PBEsol ΔSCF on r2SCAN+rVV10 geometries run on clean Mo(110) surface, surface Mo atom (bonded to 10 Mo, and to C of the adsorbate; 0.1 Å above the adsorbate-free surface's top heavy atom) beside intact adsorbed CF3, coverage 0.89 per nm² (remark: its lab check passed, but had no case like this) finished: binding energy of the Mo 3d5/2 photoemission line (zero at the Fermi level, calibrated using one measured line) = 227.62 eV, ΔBE(Mo 3d5/2) vs. the substrate peak = -0.27 eV